PBEsol + Boltzmann transport with a constant relaxation time gives Cu4 Lu3 Si4 [Immm] (structure optimized with r2SCAN, axes chosen so that c > b > a) (remark: the same calculation in r2SCAN missed its lab check on Hall coefficients for a constant mean free path; a component's sign depends on the scattering that is assumed; so anisotropic that a polycrystal's value can lie far from the mean) an ordinary Hall coefficient for B ∥ a and ω_cτ ≪ 1 at 295 K (R_H < 0 for electrons) of 6.73 ×10⁻¹⁰ m³/C, a normal Hall coefficient at 295 K (low field along b, negative for n-type conduction) of -1.89 ×10⁻¹⁰ m³/C, a low-field ordinary Hall coefficient R_H at 295 K for B ∥ c of 9.68 ×10⁻¹⁰ m³/C and a direction-averaged ordinary low-field Hall coefficient R_H at 295 K (negative for electrons) of 4.84 ×10⁻¹⁰ m³/C.
HISS predicts that a-InGaZnO (In:Ga:Zn = 2:1:3) with one O atom replaced by N (O site with bond lengths of 1.98, 2.08 Å (O–Zn) and 2.17, 2.22 Å (O–In) before defect formation, ε_F at the CBM, μ = ½E(N2) and ½E(O2)) (remark: a learned potential made the glass; not checked against measurements, and a related check on crystals missed; a single hole may be bound too weakly; one site in one model) has a ΔE_f (charge 0) of 4.99 eV.
r²SCAN+rVV10 gives an orthorhombic (Pca2_1) Hf0.5Zr0.5O2(001) ferroelectric capacitor with Mo(110) electrodes at zero bias (8 cation planes thick, ordered alloy, at +1% biaxial strain, bcc Mo strained to fit the film, abrupt single-domain model, polarization counted from cubic fluorite, planes counted from the interface that the polarization points away from) (remark: not checked against measurements) an electronic density of states D(E_F) in cation layer 7 of 0.012 per eV per cation and an electronic density of states D(E_F) in cation layer 8 of 0.17 per eV per cation.
DD-r²SCAN predicts that interstitial Si in beta-silicon nitride [P6_3/m] (minimum-energy configuration at every charge state) (remark: the supercell may bias an open shell's anisotropy; not checked against measurements) has a formation energy shift per percent of tensile biaxial (001) strain, q = +1, at E_F = E_V of -219 meV/% and a strain derivative of the defect formation energy under uniaxial tension along [100], charge state +1, Fermi level at the VBM of -63 meV/%.
transition-state theory on CCSD(T)//PBE0-D3(BJ) gives the gas-phase reaction GeEtCl3 → GeHCl3 + C2H4 (remark: not checked against measurements) a base-10 logarithm of the high-pressure limiting rate constant (in s⁻¹) at 200 °C of -28.3, a base-10 logarithm of the high-pressure limiting rate constant (in s⁻¹) at 300 °C of -21.1 and a base-10 logarithm of the high-pressure limiting rate constant (in s⁻¹) at 400 °C of -16.0.
HISS predicts that interstitial B in diamond cubic Si [Fd-3m] (net spin 0 μB at charge +1 and 1 μB at charge 0) (remark: one charge is never the lowest (negative U); from an extrapolated curve; such values missed their lab check) has an energy released on relaxing charge state 0 from the equilibrium geometry of charge state +1 to its own of 0.84 eV and a Huang–Rhys factor S for relaxation in charge state 0 from the geometry of charge state +1 of 36.
r²SCAN predicts that a free-standing 1.22 nm diameter [0001] nanowire of Ru [P63/mmc] (37 atoms per repeat) has a bond deficit of the ideal cut normalised to the bulk bond count (r_cut = 3.17 Å) of 20 % and a fraction of atoms with CN < CN_bulk in the ideal bulk-truncated structure of 65 %.
rev-vdW-DF2//r²SCAN+rVV10 gives the reaction Cl* + Ge2H6 → H* + GeH2(GeH3)Cl on chlorine-passivated Si0.5Ge0.5(100)-(2×1) surface with a single Cl on every dimer atom (surface cell area 1.22 nm²) (remark: not checked against measurements; one random arrangement of the alloy) a ΔE_rxn (separated reactants → adsorbed products) of 0.07 eV, an overall energy change of reaction from isolated reactants to isolated products of 0.21 eV and an energy of desorption of the volatile product of 0.14 eV.
ωB97M-V/C-PCM//B3LYP-D4 predicts that aqueous Si–O bond hydrolysis in the SiGe oxide cluster model SiF3-OGe(OH)3 (associative pathway in pure water, 3 extra explicit H2O) (remark: this method missed its lab check) has a Gibbs free energy of the third intermediate (adduct) relative to the separated reactants at 25 °C of 20.6 kJ/mol, a ΔG‡ of TS4 (Si–O bond scission) measured from the separated reactants at 25 °C of 32.7 kJ/mol and a G(product complex) − G(separated reactants) at 25 °C of 27.5 kJ/mol.
LAK on r²SCAN geometries predicts that an In atom (neighbours O at 2.08, 2.09, 2.18, 2.21 and 2.46 Å; nearest metal Zn at 2.99 Å; 2.4 Å from the defect) at an O vacancy (charge +1; the missing O was bonded to 4 In; nearest metals In at 1.7 Å, In at 2.2 Å, In at 2.3 Å, In at 2.4 Å and Zn at 3.7 Å) in amorphous In-Ga-Zn-O (In:Ga:Zn = 5:1:6) (remark: not checked against measurements; a learned potential made the glass; it may ionize in a larger cell; the isotropic part lacks core polarization; this form is never the stable one in HSE06) has an isotropic ¹¹⁵In HFCC of 401 MHz, a smallest-magnitude principal value of the ¹¹⁵In hyperfine tensor of 393 MHz, an A_mid(¹¹⁵In) (hyperfine principal value of intermediate magnitude) of 396 MHz and a largest-magnitude eigenvalue of the In-115 hyperfine matrix of 416 MHz.
HSE06-D3(BJ)//r²SCAN+rVV10 gives the reaction C3H9OSi* + H* → C3H10OSi at a full inhibitor layer of (dimethylamino)trimethylsilane (bound by SiMe3(NMe2) + H* → SiC3H9* + C2H7N; 3.4 per nm²) on amorphous InGaZnO4 with 6.9 OH per nm² (1.16 nm² cell) (remark: r2SCAN+rVV10 missed its lab check on layers' densities and losses; one patch of a glass that a learned potential made; the saddle may be that of another motion; the slab has a lower form) an activation barrier of 1.55 eV.
r²SCAN+rVV10 gives a tetragonal P4mm BaTiO3(001) slab between two Ru-terminated RuAl(001) contacts held at the same potential (16 cation planes thick, ending in TiO2 below and BaO above, CsCl-type RuAl strained to fit the film, abrupt single-domain model, polarized toward the top interface, planes counted from the interface that the polarization points away from) (remark: not checked against measurements; the electrode is strained by up to 5.9%) an electronic density of states D(E_F) in cation layer 1 of 0.19 per eV per cation, an electronic density of states D(E_F) in cation layer 2 of 0.012 per eV per cation, an electronic density of states D(E_F) in cation layer 3 of 0.0093 per eV per cation, an electronic density of states D(E_F) in cation layer 4 of 0.00019 per eV per cation, an electronic density of states D(E_F) in cation layer 5 of 0.00086 per eV per cation and an electronic density of states D(E_F) in cation layer 6 of 1.2e-05 per eV per cation.
r²SCAN with half a core hole predicts that an O atom (neighbours Ga at 1.83 Å (which has 4 O), Zn at 1.98 Å (4 O), In at 2.14 Å (5 O)) in amorphous In-Ga-Zn-O (In:Ga:Zn = 1:1:4) (undefected host, quenched structure no. 3, broadening width 1 eV, energies corrected to reproduce the experimental peak in ZnO) (remark: such values missed their lab check; a learned potential made the glass) has an onset energy of the oxygen K-edge NEXAFS spectrum at the 0.25 Mb level of 531.85 eV, a center of mass of the O K-edge XAS spectrum between 528 and 548 eV of 538.71 eV, an energy of the 1st of 3 peaks in the oxygen K-edge X-ray absorption spectrum of 537.4 eV, an O K-edge absorption peak energy (2nd of 3 peaks) of 540.3 eV and an energy of the 3rd of 3 peaks in the O K-edge XAS spectrum of 544.6 eV.
GGA-PBEsol gives polar orthorhombic (Pca21) HfO2 with N on 3.12% of the anion sites and F on 3.12% of the anion sites (zero stress, Hf32O60N2F2 supercell, single domain, axis 1 ∥ long axis, axis 3 ∥ P (fluorite reference)) (remark: not checked against measurements) an elastic stiffness C11 of 393 GPa, an elastic stiffness C22 of 398 GPa, an elastic stiffness C33 of 398 GPa, an elastic stiffness C23 of 135 GPa, an elastic stiffness C13 of 119 GPa and an elastic stiffness C12 of 152 GPa.
ωB97M-V/SMD//B3LYP-D4 predicts that the first transition state in the aqueous cleavage of the Si-O bond of Si(CH3)2(CH2OC(O)(C(CH3)(=CH2)))-OCH2CH3 by acid hydrolysis with H3O⁺ (3 further explicit waters, etchant at 1 mol/L, associative path; at this point: Si-O forms and H transfer) has a WBI(Si–O_leaving) of 0.49, a partial charge on the central Si from IAO population analysis of 1.50 e, an intrinsic atomic orbital (IAO) charge of the departing oxygen of -0.57 e and a WBI of the forming Si–O bond of 0.15.
r²SCAN gives slip by [0001] on (10-10) in InP [P63mc] (between atomic planes 2.41 Å apart) (remark: not checked against measurements; the true top may lie between two points) an unstable stacking fault energy γ_usf with relaxation only normal to the slip plane of 1498 mJ/m², a normalised shear displacement at the peak of the γ-line, out-of-plane relaxation only of 0.28 and an ideal shear strength (atoms relaxed only normal to the slip plane) of 13.41 GPa.
r²SCAN gives a Br interstitial in iridium (Ir) [Fm-3m] (energetically favored site, bromine surrounded by 4 Ir, supplied by HBr decomposition giving off H2) (remark: not checked against measurements; the small cell strains the interstitial, raising its energy) an E_sol (no ZPE) of 11.56 eV and a heat of solution with zero-point correction of 11.60 eV.
r²SCAN+rVV10 gives polar Pca2₁ HfO2 containing Mg on 3.12% of cation sites together with compensating O-site vacancies on 1.56% of O sites (in-plane cell vectors of the polar phase's (111) plane scaled by +2% biaxial strain, own orientation of lowest energy, one special quasi-random Hf31MgO63 cell) an effective number of nearest neighbors of Mg of 5.4, a mean bond distance of Mg to its bonded neighbours of 2.121 Å, an effective number of nearest neighbors of Hf of 6.6, a mean bond distance of Hf to its bonded neighbours of 2.137 Å, an effective number of nearest neighbors of O of 3.4 and a mean bond distance of O to its bonded neighbours of 2.137 Å.
r²SCAN gives a Tc substitutional on Ga in beta-gallium oxide (4-fold O-coordinated Ga site, mean distance 1.84 Å, total magnetic moment 1 μB for q = +3 and 2 μB for q = +2, metastable configuration for q = +2) (remark: the host also self-traps holes; such energies were too low in their lab check) a vertical optical ionization energy, hole to the valence band, initial charge state +3 of 1.38 eV.
ωB97M-V//ωB97X-D3(BJ) predicts that gaseous ZrMeCl3 (name: trichloro(methyl)zirconium) has an energy change on structural relaxation of the cation after vertical ionization of -0.91 eV and a change in anion energy upon geometry optimization from the neutral structure of -0.55 eV.
r²SCAN+rVV10 gives the reaction MoCl5 → MoCl4* + Cl* at a full inhibitor layer of butylphosphonic acid (bound by BuPO3H2 + OH* → PC4H10O3* + H2O; 1.4 per nm²), less one molecule per cell, on model native oxide of W: a-WO3, 4.1 OH nm⁻² (surface cell area 1.46 nm²) (remark: not checked against measurements; an unconfirmed saddle; one patch of a glass that a learned potential made) a transition-state energy relative to the separated reactants of -1.01 eV, an activation barrier from the adsorbed state of 0.01 eV and a ΔE_TS = E_TS(with inhibitor) − E_TS(without inhibitor), best site on each surface of -0.27 eV.
HSE06 on r²SCAN geometries gives an O atom (bonded to 3 In and 1 Zn; 2.72 Å from the defect) at an O vacancy holding two H (charge 0; as two H on metals; the missing O was bonded to 4 In; nearest metals In at 2.1 Å, In at 2.1 Å, In at 2.3 Å, In at 2.5 Å and In at 3.5 Å) in amorphous In-Zn-O with In:Zn = 1:1 (remark: such values missed their lab check; a learned potential made the glass; includes a lasting rearrangement of the glass; the sign means little, as η is near 1) a ¹⁷O NMR quadrupolar coupling parameter C_Q of 1.72 MHz.
optB88-vdW//rev-vdW-DF2 gives the reaction CH3N(C)CH2* → CH3NC* + CH2* on Mo(110) (remark: the same calculation in rev-vdW-DF2 missed its lab check) an E_TS − E_IS, with the adsorbed reactant as initial state of 0.59 eV.
optB88-vdW//rev-vdW-DF2 gives SiI3N(C(CH3)(NCH(CH3)2))(CH(CH3)2) on the Co/Si-terminated CoSi2(110) surface (remark: the same calculation in rev-vdW-DF2 missed its lab check on binding energies; a lower, chelated state may have been missed) an adsorption free energy in the harmonic approximation at 200 °C and 10 Pa of 0.40 eV, an adsorption free energy in the harmonic approximation at 300 °C and 10 Pa of 0.71 eV and an adsorption free energy in the harmonic approximation at 400 °C and 10 Pa of 1.01 eV.